Simulation summary

- BiGaO3 in Pcca: r²SCAN magnetic moment 0.00 μB per atom
- α-MnMoO4-type CrVO4: r2SCAN+U magnetic moment 0.00 μB per atom
- CaTiN2 in I4_1/amd: r²SCAN magnetic moment 0.00 μB per atom
- RbInTe2 in I4/mcm: r²SCAN magnetic moment 0.00 μB per atom
- c-Zr3N4 in I-43d: r²SCAN magnetic moment 0.00 μB per atom
- LiPdH3 in Pm-3m: r²SCAN magnetic moment 0.00 μB per atom
- MoAlB MAB phase: GGA-PBEsol magnetic moment 0.00 μB per atom
- Hf6N5 in C2/m: r²SCAN magnetic moment 0.00 μB per atom
- Li4RuH5 in I4/m: GGA-PBEsol magnetic moment 0.00 μB per atom
- RbCO2F in Pnma: r²SCAN magnetic moment 0.00 μB per atom
- MnRu3Si8 in P4/mmm: r²SCAN magnetic moment 0.03 μB per atom
- Na5SiP3 in P21/c: r²SCAN magnetic moment 0.00 μB per atom